Relaxed structures from a DFT study of these cases, among others:
- the reaction Al(NMe2)2* + F* + HNMe2(g) → Al(NMe2)3* + HF(g) at a top Al atom (originally bonded to 5 F) on α-AlF3(11-20)
- the reaction Al(NMe2)3* → Al vacancy + Al(NMe2)3(g) at a top Al atom (originally bonded to 5 F) on α-AlF3(11-20)
- the reaction Al* + 3 F* → Al vacancy + AlF3(g) at a top Al atom (originally bonded to 5 F) on α-AlF3(11-20)
- the reaction Al* + 3 F* + 3 HNMe2(g) → Al vacancy + Al(NMe2)3(g) + 3 HF(g) at a top Al atom (originally bonded to 5 F) on α-AlF3(11-20)
- the vacancy left by removing a top Al atom (originally bonded to 5 F) and 3 F on α-AlF3(11-20)
- the etch reaction AlF3(s) + 3 HNMe2(g) → Al(NMe2)3(g) + 3 HF(g) of bulk AlF3 (R-3c)
- gaseous Al(NMe2)3
- the reaction Al(NMe2)2* + F* + Ga(NMe2)3(g) → Al(NMe2)3* + GaF(NMe2)2(g) at a top Al atom (originally bonded to 5 F) on α-AlF3(11-20)

They can include metastable forms and reference structures, such as a clean host or a free molecule. Learned potentials proposed many of the starting structures, and made any amorphous part.

A slab (Al32C6F93H18N3), relaxed in r2SCAN+rVV10 with the first 20 atoms held:
152
Lattice="11.8504 0 0 4.3882 11.694 0 0 0 30" pbc="T T F"
F 0.965 1.328 6.005
F 8.915 1.521 6.021
F 5.028 4.251 6.005
F 12.96 4.435 6.013
F 9.062 7.156 6.022
F 5.164 7.356 6.008
F 13.143 10.1 6.006
F 9.213 10.267 6
F 6.961 2.878 6.901
F 11.018 5.801 6.902
F 15.077 8.724 6.902
F 7.287 11.648 6.902
Al 1.901 1.391 7.354
Al 7.961 1.445 7.357
Al 5.964 4.315 7.354
Al 12.016 4.366 7.356
Al 10.017 7.234 7.358
Al 4.225 7.288 7.354
Al 8.283 10.21 7.353
Al 14.081 10.161 7.354
F 12.885 2.875 7.97
F 5.105 5.804 7.971
F 9.154 8.725 7.975
F 13.21 11.647 7.974
F 6.506 0.784 8.146
F 3.362 2.068 8.142
F 7.43 4.981 8.135
F 2.765 6.593 8.126
F 11.478 7.915 8.136
F 6.816 9.522 8.14
F 10.565 3.705 8.165
F 15.539 10.841 8.157
F 13.503 9.253 8.734
F 8.898 11.123 8.721
F 1.33 0.508 8.775
F 8.562 2.337 8.751
F 5.377 3.433 8.767
F 12.608 5.246 8.759
F 9.43 6.35 8.766
F 4.781 8.182 8.763
F 10.884 1.432 9.233
F 7.096 7.241 9.242
F 11.207 10.197 9.234
F 3.067 4.333 9.253
Al 3.953 2.85 9.665
Al 9.981 2.906 9.685
Al 8.006 5.767 9.666
Al 14.024 5.827 9.682
Al 6.188 8.719 9.683
Al 12.09 8.701 9.661
Al 16.143 11.636 9.684
Al 10.317 11.685 9.659
F 4.93 1.421 10.12
F 8.987 4.337 10.136
F 13.041 7.255 10.115
F 5.26 10.193 10.14
F 7.616 9.351 10.534
F 2.57 2.247 10.633
F 6.596 5.135 10.583
F 3.578 6.459 10.565
F 10.691 8.087 10.599
F 14.757 11.058 10.633
F 7.283 0.602 10.657
F 11.37 3.498 10.664
F 9.34 2.045 11.12
F 12.786 9.54 11.091
F 9.619 10.825 11.068
F 0.522 0.808 11.189
F 4.557 3.657 11.19
F 13.382 4.979 11.155
F 8.627 6.602 11.154
F 5.575 7.872 11.178
F 6.921 2.857 11.636
F 10.986 5.781 11.627
F 3.327 8.827 11.629
F 7.263 11.662 11.556
Al 5.962 4.306 12.047
Al 8.231 10.203 11.968
Al 1.942 1.401 12.088
Al 7.982 1.478 12.128
Al 12.007 4.382 12.125
Al 10.039 7.239 12.052
Al 4.097 7.261 12.126
Al 14.121 10.174 12.09
F 9.104 8.717 12.438
F 5.038 5.734 12.534
F 13.243 11.673 12.53
F 1.158 2.928 12.587
F 6.827 9.68 12.93
F 11.221 10.128 12.931
F 7.34 4.873 13.002
F 2.711 6.783 12.966
F 6.574 0.883 13.133
F 3.473 1.85 13.077
F 10.651 3.807 13.122
F 11.434 7.732 13.05
F 15.446 10.84 13.139
F 8.857 11.066 13.431
F 8.641 2.356 13.512
F 13.48 9.289 13.542
F 1.396 0.607 13.624
F 12.608 5.264 13.608
F 9.412 6.51 13.609
F 7.095 7.293 13.638
F 4.784 8.073 13.642
F 5.424 3.38 13.673
F 11.053 1.594 14.13
Al 10.488 11.156 14.171
Al 7.918 5.854 14.329
Al 6.257 8.762 14.311
Al 11.864 8.973 14.254
Al 4.463 2.184 14.45
H 3.654 5.437 14.486
Al 16.174 11.684 14.491
Al 10.008 3.064 14.679
F 5.319 10.196 14.827
F 8.919 4.506 14.868
F 10.165 9.452 14.878
F 12.002 10.803 15.049
F 5.344 0.833 15.144
Al 12.636 5.617 15.334
H 14.401 8.017 15.43
H 1.118 2.752 15.475
C 3.683 5.53 15.569
N 12.301 7.647 15.624
F 3.493 2.594 15.692
F 6.999 5.885 15.707
F 7.221 8.767 15.658
H 4.127 6.513 15.808
N 11.404 4.157 15.874
F 9.354 2.22 15.971
H 4.382 4.789 15.977
F 15.545 11.596 16.017
N 2.368 5.36 16.14
C 13.607 8.189 16.152
C 12.305 3.028 16.294
H 13.516 9.265 16.337
H 10.321 7.492 16.428
H 11.691 2.173 16.588
C 11.322 7.773 16.75
H 9.92 5.316 16.894
H 12.936 3.299 17.137
C 10.631 4.52 17.103
H 13.873 7.708 17.091
H 11.282 8.802 17.112
H 10.072 3.656 17.459
C 2.483 5.251 17.58
H 11.625 7.14 17.588
H 2.999 4.324 17.873
H 11.301 4.846 17.905
H 3.065 6.084 18.007
H 13.359 5.256 18.077

A slab (Al32C6F93H18N3), relaxed in r2SCAN+rVV10 with the first 20 atoms held:
152
Lattice="11.8504 0 0 4.3882 11.694 0 0 0 30" pbc="T T F"
F 0.965 1.328 6.005
F 8.915 1.521 6.021
F 5.028 4.251 6.005
F 12.96 4.435 6.013
F 9.062 7.156 6.022
F 5.164 7.356 6.008
F 13.143 10.1 6.006
F 9.213 10.267 6
F 6.961 2.878 6.901
F 11.018 5.801 6.902
F 15.077 8.724 6.902
F 7.287 11.648 6.902
Al 1.901 1.391 7.354
Al 7.961 1.445 7.357
Al 5.964 4.315 7.354
Al 12.016 4.366 7.356
Al 10.017 7.234 7.358
Al 4.225 7.288 7.354
Al 8.283 10.21 7.353
Al 14.081 10.161 7.354
F 12.878 2.873 7.971
F 5.097 5.802 7.97
F 9.163 8.728 7.974
F 13.207 11.644 7.976
F 3.367 2.077 8.123
F 11.491 7.922 8.112
F 15.559 10.863 8.089
F 6.501 0.776 8.151
F 10.563 3.713 8.173
F 7.421 4.974 8.151
F 2.771 6.622 8.168
F 6.829 9.523 8.15
F 4.798 8.188 8.748
F 1.348 0.497 8.757
F 8.562 2.334 8.758
F 5.376 3.427 8.758
F 12.603 5.261 8.752
F 9.421 6.348 8.766
F 13.504 9.272 8.76
F 8.874 11.105 8.752
F 10.878 1.44 9.223
F 3.061 4.345 9.231
F 7.094 7.234 9.236
F 11.185 10.194 9.233
Al 12.072 8.701 9.645
Al 16.156 11.64 9.629
Al 3.949 2.863 9.665
Al 9.981 2.914 9.698
Al 7.993 5.761 9.677
Al 14.011 5.82 9.69
Al 6.207 8.722 9.691
Al 10.286 11.679 9.668
F 4.924 1.42 10.124
F 8.983 4.341 10.144
F 13.025 7.267 10.128
F 5.25 10.19 10.121
F 10.656 8.066 10.538
F 14.714 11.021 10.473
F 7.283 0.585 10.633
F 2.54 2.231 10.559
F 7.642 9.335 10.571
F 11.344 3.507 10.687
F 6.629 5.118 10.651
F 3.522 6.409 10.668
F 0.514 0.791 11.127
F 9.311 2.053 11.145
F 13.366 4.974 11.143
F 5.55 7.861 11.132
F 12.691 9.562 11.143
F 9.666 10.833 11.149
F 4.568 3.7 11.152
F 8.6 6.629 11.153
F 15.055 8.707 11.518
F 10.952 5.753 11.627
F 7.284 11.633 11.561
F 6.894 2.817 11.716
Al 14.185 10.186 11.942
Al 1.934 1.387 12.045
Al 10.034 7.228 12.003
Al 8.249 10.201 12.039
Al 7.938 1.412 12.096
Al 5.945 4.31 12.126
Al 12.028 4.393 12.177
Al 4.115 7.265 12.158
F 1.097 2.888 12.537
F 9.208 8.743 12.479
F 13.304 11.644 12.473
F 5.058 5.797 12.554
F 15.632 10.77 12.824
F 3.399 1.931 12.918
F 11.537 7.781 12.867
F 6.85 9.606 12.932
F 7.357 4.849 13.124
F 6.664 0.678 13.16
F 10.67 3.736 13.167
F 2.742 6.815 13.207
F 1.361 0.551 13.544
F 4.819 8.239 13.48
F 13.667 9.396 13.492
F 8.562 2.23 13.556
F 5.329 3.515 13.614
F 12.625 5.322 13.571
F 9.458 6.519 13.563
F 8.853 11.004 13.574
F 7.038 7.187 13.801
F 11.02 1.464 14.037
F 3.041 4.311 13.994
Al 12.253 8.687 14.129
F 11.174 10.021 14.071
Al 16.136 11.534 14.327
Al 3.856 2.8 14.383
Al 8.068 5.83 14.416
Al 6.3 8.746 14.395
Al 9.909 2.836 14.535
Al 10.195 11.629 14.516
F 5.044 1.489 14.856
H 12.341 3.327 14.945
F 9.077 4.405 14.852
Al 2.182 5.792 14.908
F 5.369 10.225 14.894
H 11.074 6.183 15.258
F 7.576 9.047 15.429
F 14.954 11.1 15.415
F 2.816 2.24 15.55
N 12.663 7.58 15.491
H 3.838 8.348 15.701
H 5.443 4.925 15.824
N 3.773 6.259 15.764
H 5.463 7.559 15.751
F 9.657 2.223 16.045
C 12.271 3.707 15.97
F 7.625 6.091 15.983
C 11.394 6.942 15.964
C 4.371 7.492 16.103
H 10.598 7.688 16.102
F 10.636 11.309 16.069
H 11.232 4.038 16.193
N 13.234 4.744 16.188
H 13.924 9.133 16.281
H 3.878 4.258 16.42
C 4.507 5.155 16.359
H 12.441 2.839 16.621
C 13.197 8.398 16.626
H 11.562 6.454 16.921
H 12.383 8.939 17.118
H 4.509 7.643 17.186
H 4.809 5.368 17.395
H 13.675 7.747 17.358
C 13.462 4.895 17.607
H 2.35 5.673 17.802
H 1.985 3.96 18.056
H 12.546 5.156 18.167

A slab (Al32C6F93H18N3), relaxed in r2SCAN+rVV10 with the first 20 atoms held:
152
Lattice="11.8504 0 0 4.3882 11.694 0 0 0 30" pbc="T T F"
F 0.965 1.328 6.005
F 8.915 1.521 6.021
F 5.028 4.251 6.005
F 12.96 4.435 6.013
F 9.062 7.156 6.022
F 5.164 7.356 6.008
F 13.143 10.1 6.006
F 9.213 10.267 6
F 6.961 2.878 6.901
F 11.018 5.801 6.902
F 15.077 8.724 6.902
F 7.287 11.648 6.902
Al 1.901 1.391 7.354
Al 7.961 1.445 7.357
Al 5.964 4.315 7.354
Al 12.016 4.366 7.356
Al 10.017 7.234 7.358
Al 4.225 7.288 7.354
Al 8.283 10.21 7.353
Al 14.081 10.161 7.354
F 12.885 2.875 7.969
F 5.098 5.802 7.972
F 9.155 8.727 7.973
F 13.212 11.644 7.975
F 7.421 4.993 8.148
F 11.482 7.915 8.118
F 15.555 10.859 8.117
F 6.498 0.767 8.151
F 3.346 2.053 8.202
F 10.564 3.705 8.163
F 2.788 6.614 8.19
F 6.831 9.553 8.177
F 12.611 5.259 8.736
F 4.807 8.194 8.738
F 13.496 9.253 8.733
F 8.858 11.119 8.741
F 1.346 0.505 8.774
F 8.564 2.334 8.756
F 5.378 3.428 8.767
F 9.45 6.349 8.765
F 7.139 7.282 9.211
F 11.166 10.18 9.225
F 10.884 1.438 9.251
F 3.078 4.326 9.264
Al 12.073 8.696 9.641
Al 3.973 2.854 9.711
Al 9.974 2.918 9.693
Al 8.019 5.798 9.668
Al 14.003 5.804 9.69
Al 6.209 8.734 9.689
Al 10.263 11.649 9.683
Al 16.162 11.645 9.665
F 4.946 1.42 10.148
F 8.971 4.349 10.132
F 13.025 7.25 10.117
F 5.236 10.183 10.143
F 14.738 11.014 10.513
F 7.281 0.584 10.585
F 6.609 5.215 10.615
F 10.688 8.115 10.6
F 11.351 3.502 10.659
F 3.483 6.377 10.738
F 7.541 9.362 10.693
F 2.652 2.231 10.767
F 9.318 2.069 11.148
F 13.372 4.922 11.099
F 8.626 6.653 11.139
F 5.544 7.796 11.077
F 12.735 9.554 11.075
F 9.553 10.806 11.125
F 0.564 0.79 11.18
F 4.624 3.705 11.191
F 10.961 5.797 11.488
F 7.002 2.934 11.603
F 15.008 8.67 11.557
F 7.268 11.663 11.845
Al 7.904 1.434 12.041
Al 10.08 7.226 12.038
Al 14.132 10.184 11.968
Al 6.03 4.368 12.077
Al 11.987 4.435 12.126
Al 4.155 7.282 12.127
Al 1.913 1.421 12.198
Al 8.199 10.139 12.185
F 13.261 11.68 12.425
F 9.177 8.677 12.523
F 12.917 2.921 12.586
F 5.029 5.768 12.596
F 6.436 0.901 12.948
F 15.561 10.768 12.876
F 10.535 3.817 13.047
F 11.338 10.179 13.03
F 7.355 4.979 13.101
F 11.489 7.741 13.082
F 6.924 9.533 13.24
F 4.844 8.324 13.341
F 3.353 1.981 13.411
F 12.51 5.353 13.438
F 9.474 6.411 13.527
F 2.943 6.851 13.496
F 13.609 9.411 13.508
F 8.454 2.196 13.58
F 5.497 3.419 13.582
F 8.962 10.954 13.591
F 1.274 0.676 13.715
F 10.806 1.433 13.732
F 6.899 7.112 14.152
Al 12.03 8.977 14.201
Al 10.591 11.294 14.225
Al 16.007 11.634 14.335
Al 9.887 2.871 14.367
Al 8.136 5.867 14.499
Al 4.555 2.386 14.58
H 2.062 4.018 14.599
Al 5.976 8.66 14.696
F 8.81 4.234 14.858
F 5.144 10.275 14.889
F 12.074 11.535 15.01
F 5.308 0.935 15.129
F 10.601 9.602 15.11
H 11.741 6.248 15.315
Al 2.759 6.981 15.289
C 1.831 4.204 15.648
H 5.316 5.72 15.593
N 12.899 8.021 15.603
F 14.991 11.516 15.643
H 12.587 4.236 15.736
F 10.64 2.79 15.834
N 4.53 7.693 15.896
F 7.124 9.011 15.861
F 4.403 3.193 15.987
N 2.472 5.415 16.12
F 8.409 6.348 16.06
C 11.862 7.029 16.063
H 2.165 3.349 16.246
H 10.908 7.536 16.227
C 5.283 6.483 16.374
H 13.708 9.841 16.408
H 6.295 6.775 16.657
C 13.081 9.007 16.722
H 3.935 9.519 16.844
H 12.163 6.571 17.003
H 12.11 9.401 17.029
C 4.437 8.588 17.094
H 4.805 6.024 17.238
H 5.443 8.824 17.445
C 2.49 5.392 17.573
H 13.527 8.516 17.589
H 3.905 8.099 17.914
H 3.179 4.624 17.955
H 13.348 5.165 17.991
H 2.798 6.351 18

A slab (Al32C6F93H18N3), relaxed in r2SCAN+rVV10 with the first 20 atoms held:
152
Lattice="11.8504 0 0 4.3882 11.694 0 0 0 30" pbc="T T F"
F 0.965 1.328 6.005
F 8.915 1.521 6.021
F 5.028 4.251 6.005
F 12.96 4.435 6.013
F 9.062 7.156 6.022
F 5.164 7.356 6.008
F 13.143 10.1 6.006
F 9.213 10.267 6
F 6.961 2.878 6.901
F 11.018 5.801 6.902
F 15.077 8.724 6.902
F 7.287 11.648 6.902
Al 1.901 1.391 7.354
Al 7.961 1.445 7.357
Al 5.964 4.315 7.354
Al 12.016 4.366 7.356
Al 10.017 7.234 7.358
Al 4.225 7.288 7.354
Al 8.283 10.21 7.353
Al 14.081 10.161 7.354
F 12.881 2.875 7.97
F 5.097 5.802 7.972
F 9.16 8.728 7.975
F 13.207 11.645 7.975
F 6.497 0.766 8.135
F 7.42 4.984 8.145
F 11.486 7.916 8.119
F 6.826 9.533 8.139
F 15.545 10.858 8.122
F 3.359 2.061 8.157
F 10.562 3.701 8.175
F 2.772 6.614 8.151
F 12.608 5.261 8.744
F 4.809 8.188 8.746
F 13.502 9.263 8.748
F 1.327 0.504 8.758
F 8.548 2.327 8.767
F 5.378 3.423 8.755
F 9.424 6.349 8.767
F 8.873 11.104 8.754
F 3.065 4.334 9.234
F 7.117 7.26 9.23
F 11.187 10.184 9.231
F 10.868 1.437 9.269
Al 12.08 8.693 9.644
Al 3.963 2.86 9.683
Al 9.954 2.908 9.705
Al 7.987 5.769 9.675
Al 14.023 5.818 9.675
Al 6.225 8.746 9.673
Al 16.148 11.637 9.664
Al 10.294 11.673 9.659
F 4.944 1.417 10.127
F 8.968 4.343 10.138
F 13.034 7.256 10.117
F 5.258 10.192 10.121
F 14.719 11.031 10.538
F 7.297 0.587 10.604
F 2.592 2.233 10.643
F 6.623 5.138 10.643
F 3.543 6.424 10.639
F 10.675 8.073 10.571
F 7.635 9.399 10.583
F 11.316 3.516 10.674
F 13.364 4.971 11.115
F 8.603 6.635 11.148
F 5.59 7.888 11.116
F 12.725 9.53 11.119
F 9.677 10.822 11.144
F 0.575 0.755 11.156
F 9.286 2.073 11.183
F 4.583 3.711 11.153
F 15.08 8.74 11.5
F 10.945 5.748 11.587
F 2.997 0.021 11.721
F 6.92 2.866 11.696
Al 10.036 7.215 12.012
Al 14.135 10.161 12
Al 1.946 1.415 12.122
Al 7.877 1.41 12.096
Al 5.944 4.322 12.141
Al 12.008 4.405 12.124
Al 4.161 7.312 12.098
Al 8.287 10.211 12.068
F 12.857 2.883 12.477
F 5.107 5.86 12.524
F 9.184 8.71 12.492
F 13.275 11.655 12.496
F 6.865 9.657 12.95
F 15.579 10.738 12.878
F 11.507 7.665 12.958
F 6.505 0.766 13.065
F 7.338 4.917 13.131
F 2.737 6.916 13.11
F 3.204 2.062 13.213
F 10.655 3.804 13.204
F 11.451 10.089 13.196
F 3.167 4.576 13.457
F 12.674 5.273 13.525
F 4.842 8.273 13.452
F 1.28 0.592 13.607
F 8.469 2.189 13.612
F 5.321 3.489 13.609
F 9.454 6.465 13.553
F 13.661 9.312 13.586
F 8.966 10.902 13.654
F 10.873 1.437 13.892
F 7.025 7.233 13.906
Al 12.164 8.636 14.231
Al 10.576 11.146 14.277
Al 16.051 11.566 14.335
Al 6.283 8.826 14.395
Al 9.846 2.839 14.463
H 12.728 3.016 14.545
Al 3.707 3.237 14.485
Al 8.072 5.863 14.458
Al 2.376 5.844 14.632
F 8.928 4.331 14.858
F 5.291 10.258 14.893
H 5.823 5.386 15.125
H 11.269 5.816 15.106
F 10.98 9.418 15.27
N 12.829 7.256 15.389
N 3.968 6.332 15.542
F 7.485 9.153 15.498
F 14.931 11.226 15.516
F 6.658 0.275 15.608
F 4.274 2.092 15.557
C 12.998 3.191 15.578
H 3.826 8.439 15.61
N 2.302 4.104 15.683
H 5.483 7.774 15.848
C 5.015 5.397 15.876
C 11.667 6.448 15.892
H 1.382 2.223 16.043
F 10.176 2.519 16.048
H 4.694 4.358 16.003
F 8.017 6.312 16.048
C 4.382 7.609 16.031
H 12.134 3.587 16.112
H 10.871 7.095 16.27
H 13.922 8.867 16.319
C 13.298 8.016 16.596
H 11.993 5.813 16.72
H 5.496 5.629 16.834
C 2.566 4.178 17.14
H 4.364 7.7 17.13
H 12.437 8.403 17.145
H 13.869 7.367 17.261
H 3.221 5.009 17.382
H 3.011 3.245 17.499
H 1.624 4.325 17.677

A slab (Al32C6F93H18N3), relaxed in r2SCAN+rVV10 with the first 20 atoms held:
152
Lattice="11.8504 0 0 4.3882 11.694 0 0 0 30" pbc="T T F"
F 0.965 1.328 6.005
F 8.915 1.521 6.021
F 5.028 4.251 6.005
F 12.96 4.435 6.013
F 9.062 7.156 6.022
F 5.164 7.356 6.008
F 13.143 10.1 6.006
F 9.213 10.267 6
F 6.961 2.878 6.901
F 11.018 5.801 6.902
F 15.077 8.724 6.902
F 7.287 11.648 6.902
Al 1.901 1.391 7.354
Al 7.961 1.445 7.357
Al 5.964 4.315 7.354
Al 12.016 4.366 7.356
Al 10.017 7.234 7.358
Al 4.225 7.288 7.354
Al 8.283 10.21 7.353
Al 14.081 10.161 7.354
F 12.882 2.874 7.971
F 5.102 5.802 7.97
F 9.16 8.726 7.972
F 13.211 11.645 7.975
F 3.371 2.066 8.117
F 7.428 4.987 8.141
F 2.758 6.595 8.12
F 11.478 7.915 8.144
F 15.561 10.858 8.078
F 6.511 0.775 8.165
F 10.556 3.718 8.156
F 6.832 9.533 8.16
F 8.557 2.343 8.749
F 4.806 8.187 8.75
F 1.343 0.495 8.752
F 5.374 3.424 8.757
F 12.594 5.253 8.761
F 9.433 6.355 8.774
F 13.498 9.273 8.76
F 8.895 11.098 8.756
F 10.887 1.454 9.181
F 3.043 4.319 9.226
F 7.114 7.254 9.254
F 11.193 10.187 9.267
Al 16.132 11.642 9.609
Al 3.945 2.849 9.651
Al 9.98 2.916 9.68
Al 8.006 5.771 9.679
Al 14.015 5.81 9.685
Al 6.207 8.733 9.691
Al 12.079 8.686 9.667
Al 10.309 11.686 9.686
F 4.917 1.414 10.125
F 8.981 4.342 10.144
F 13.047 7.258 10.121
F 5.247 10.202 10.111
F 3.601 6.43 10.511
F 14.677 11.067 10.464
F 2.543 2.216 10.566
F 6.597 5.135 10.584
F 10.698 8.059 10.634
F 7.641 9.337 10.595
F 7.271 0.613 10.681
F 11.346 3.532 10.658
F 0.492 0.791 11.098
F 9.342 2.027 11.105
F 4.549 3.674 11.152
F 13.369 4.964 11.164
F 8.642 6.621 11.175
F 5.578 7.896 11.163
F 12.695 9.533 11.158
F 9.679 10.836 11.166
F 15.146 8.815 11.432
F 7.294 11.63 11.536
F 6.922 2.857 11.699
F 11.008 5.789 11.742
Al 14.163 10.19 11.933
Al 1.909 1.349 12.013
Al 8.262 10.21 12.034
Al 7.997 1.476 12.144
Al 5.934 4.33 12.061
Al 10.044 7.234 12.099
Al 4.074 7.278 12.056
Al 12.008 4.348 12.175
F 1.082 2.835 12.531
F 5.023 5.8 12.499
F 9.202 8.763 12.523
F 13.242 11.617 12.487
F 2.628 6.869 12.824
F 15.578 10.837 12.813
F 3.342 1.896 12.979
F 7.346 4.908 12.972
F 6.866 9.663 12.99
F 10.645 3.701 13.124
F 11.49 7.8 13.093
F 6.642 0.869 13.219
F 1.337 0.481 13.483
F 8.737 2.235 13.535
F 13.674 9.346 13.491
F 5.329 3.549 13.605
F 9.401 6.543 13.643
F 4.747 8.149 13.561
F 8.847 11.045 13.567
F 12.605 5.044 13.716
F 7.062 7.269 13.716
F 2.99 4.303 14.004
F 11.234 10.224 13.96
Al 12.227 8.847 14.236
F 11.198 1.547 14.315
Al 3.881 2.835 14.346
Al 6.216 8.741 14.336
Al 16.064 11.535 14.338
Al 7.929 5.8 14.354
Al 10.203 11.683 14.484
Al 10.07 2.989 14.736
F 8.943 4.429 14.796
H 3.387 6.517 14.768
F 4.935 1.5 14.898
F 5.289 10.215 14.87
Al 13.393 4.392 15.295
H 10.948 5.893 15.416
F 14.846 11.076 15.37
H 1.399 1.146 15.726
F 7.004 5.771 15.726
F 7.132 8.761 15.714
C 3.227 6.639 15.832
F 12.227 8.272 15.751
N 2.746 2.757 15.873
N 11.546 3.89 15.872
F 9.305 2.203 16.003
H 2.939 7.688 16.01
F 10.41 11.262 16.059
H 3.039 0.657 16.192
C 2.273 1.429 16.307
C 11 5.233 16.279
N 2.21 5.725 16.309
H 4.192 6.488 16.353
H 4.208 4.147 16.631
H 10.004 5.111 16.707
H 11.637 2.024 16.914
C 3.688 3.235 16.941
H 11.628 5.716 17.021
C 11.602 3.087 17.132
H 4.422 2.456 17.167
H 1.977 1.449 17.357
H 10.701 3.253 17.722
H 12.469 3.355 17.743
C 13.866 5.952 17.725
H 3.144 3.475 17.856
H 13.427 6.942 17.923
H 13.216 5.208 18.188
H 2.976 5.918 18.265
